{"formula": "InCd₄Cu₃Pd₂", "sg": "P4/mmm", "xc": "r2SCAN", "E_form [eV per atom]": -0.18}
{"formula": "Be₅Y", "sg": "P6/mmm", "xc": "r2SCAN", "E_form [eV per atom]": -0.12}
{"formula": "Pd₇Mo₅Mg₈", "sg": "P4/mmm", "xc": "PBEsol", "E_form [eV per atom]": -0.42}
{"formula": "Li₂SbAs", "sg": "P2₁/c", "xc": "r2SCAN", "E_form [eV per atom]": -0.50}